{"formula": "Al2AuZr2", "sg": "P4/mbm", "case": "Pd incorporated on the Au sublattice (Pd(Au)), 1 in every 8 substituted", "xc": "PBEsol", "density of electronic states g(E) within roughly 0.4 eV on either side of the Fermi level [states/eV per atom]": 0.442}
{"formula": "Fe2GdB2(100) surface", "sg": "I4/mmm", "case": "5.4 Å thin film", "xc": "HISS", "remark": "doubtful: it includes the strain energy of another functional's geometry", "surface energy [J m-2]": 1.94}
{"formula": "Sn2InAg(110) surface", "sg": "P4/mmm", "case": "7.0 Å thin film", "xc": "r2SCAN", "mean nearest-neighbour distance [Å]": 2.994, "slab thickness between the outermost nuclei [Å]": 4.978, "minimum distance between any two atoms [Å]": 2.858}
{"formula": "AlMg4Ca5(110) surface", "sg": "P4/mmm", "case": "8.2 Å thin film", "xc": "PET-OMat-S (machine-learned potential)", "surface energy [J m-2]": 0.54}